Computed values

Formula & Symmetry & Theory & Result \\
\hline
Ag$_6$InF$_{12}$ & R-3 & r2SCAN & shortest In–F bond length 2.08 Å; shortest Ag–F bond length 2.17 Å \\
Mn$_2$Fe$_5$SiB$_2$ & P4/mbm & r2SCAN & shortest Fe–B bond length 2.04 Å; shortest Fe–Si bond length 2.35 Å; shortest Mn–B bond length 2.45 Å \\
CsRb$_2$SbSe$_4$ & I-4 & r2SCAN+rVV10 & shortest Sb–Se bond length 2.48 Å; shortest Rb–Se bond length 3.31 Å; shortest Cs–Se bond length 3.51 Å \\
CsGa$_2$P$_5$O$_{16}$ & Pc & r2SCAN & shortest P–O bond length 1.47 Å; shortest Ga–O bond length 1.89 Å; shortest Cs–O bond length 3.11 Å \\